First-principles data

Task: estimate the r2SCAN result for an O atom (bonded to 4 In at 2.13 to 2.18 Å) in amorphous In-Ga oxide (In:Ga = 3:1) (defect-free, quenched sample 1) (remark: such values missed their lab check; a learned potential made the glass; the sign means little, as η is near 1).
Answer: oxygen-17 quadrupolar coupling C_Q -2.06 MHz and electric field gradient asymmetry parameter 0.92

Q: What does r²SCAN+rVV10 give for a bilayer of α-In2Se3 (fourfold side down) on α-In2Se3 (fourfold side up) in AcBbA AbBcA stacking (anion sites in capitals, lowest plane first, at a biaxial strain of -4%) (remark: not checked against measurements; a layer's own planes slip at some shifts, so it may keep its form only by symmetry)?
A: The relative energy (AcBbA BcCaB stacking taken as zero) is 75.41 meV per unit cell and the d_int (distance between the layers' facing atomic planes) is 3.858 Å.

Task: estimate the rev-vdW-DF2//r²SCAN+rVV10 result for the reaction In* + 3 F* + 2 CH3OH(g) → In vacancy + InF(OCH3)2(g) + 2 HF(g) at a top In atom (originally bonded to 6 F) on (01-12) surface of InF3 (1.17 nm^2 surface supercell) (remark: r2SCAN+rVV10 missed its lab check on which materials etch).
Answer: ΔE_overall per atom removed 4.82 eV

Q: What does r²SCAN+rVV10 give for wurtzite Ga0.75Sc0.25N with Y on 2.08% of the cation sites (stress-free, one quasi-random Ga35Sc12YN48 cell)?
A: The volume/cation is 24.23 Å3, the lattice parameter ratio c/a is 1.586 and the mean u parameter is 0.3842.